First-principles data

Task: estimate the OFR2 result for a substitutional cadmium impurity at the cobalt site in delafossite CoO2Pt (1-in-7 replacement) (remark: doubtful: it includes the strain energy of another functional's geometry).
Answer: energy of substitution 2.92 eV

Q: What does PBEsol give for a substitutional tin impurity at the bismuth site in Ba2Bi2Zn [C2/c] (1-in-12 replacement) (remark: doubtful)?
A: The energy of substitution is 0.70 eV.

Q: What does r2SCAN+rVV10 give for a substitutional bismuth impurity at the molybdenum site in MoS2Te2W [R3m] (1-in-4 replacement)?
A: The energy of substitution is 4.37 eV.

Q: What does r2SCAN give for a substitutional gallium impurity at the mercury site in AsHgS3Tl [Cmce] (1-in-4 replacement)?
A: The energy of substitution is -0.41 eV.

Task: estimate the HSE06 result for Hf substituting for Zr in K2ZrTaO6 [Fm-3m] (1 in 4).
Answer: energy of substitution -0.17 eV

Q: What does HSE06 give for a substitutional magnesium impurity at the thallium site in GeI3Tl [Pnma] (1-in-8 replacement)?
A: The energy of substitution is 0.56 eV.

Q: What does HSE06 give for a substitutional nickel impurity at the copper site (14-fold site) in Cu17In2 [R-3m] (1-in-34 replacement) (remark: doubtful: this method may have relaxed the cell to another structure than the given one)?
A: The energy of substitution is 0.07 eV.

Q: What does r2SCAN give for Hf substituting for Ti in TiNb5 [C2/m] (1 in 4)?
A: The energy of substitution is 0.16 eV.

Q: What does SevenNet-l3i5 (machine-learned potential) give for a substitutional fluorine impurity at the oxygen site (site 5 of 5) in CuH2O5Se [P-1] (1-in-20 replacement)?
A: The energy of substitution is -1.01 eV.

Q: What does HSE06 give for a substitutional tin impurity at the germanium site in Ge2MoSi4Ti2 [C222] (1-in-8 replacement)?
A: The energy of substitution is 1.16 eV.

Q: What does PET-OMat-S (machine-learned potential) give for a substitutional nickel impurity at the platinum site in L12 Pt3V (1-in-24 replacement)?
A: The energy of substitution is 0.24 eV.

Task: estimate the HSE06 result for a substitutional arsenic impurity at the selenium site (next to 6 Sn) in Se3Sn2Sr [P-3m1] (1-in-12 replacement) (remark: doubtful: it includes the strain energy of another functional's geometry).
Answer: energy of substitution 1.54 eV

Task: estimate the r2SCAN+rVV10 result for a substitutional magnesium impurity at the lithium site in K5LiSb2 [R-3m] (1-in-4 replacement) (remark: doubtful).
Answer: energy of substitution 1.14 eV

Task: estimate the MACE-MPA-0 (machine-learned potential) result for a substitutional chlorine impurity at the sulfur site in Cs2PdS2 [Immm] (1-in-14 replacement).
Answer: energy of substitution -0.78 eV

Q: What does r2SCAN+D3(BJ)+SOC give for Al substituting for Ge (next to 6 Se) in Sn2Ge2SSe7 [P1] (1 in 4) (remark: doubtful: it includes the strain energy of another functional's geometry)?
A: The energy of substitution is -1.39 eV.

Task: estimate the PBEsol result for a substitutional carbon impurity at the nitrogen site (site 2 of 3) in Al4N3P [Pm] (1-in-12 replacement).
Answer: energy of substitution 3.02 eV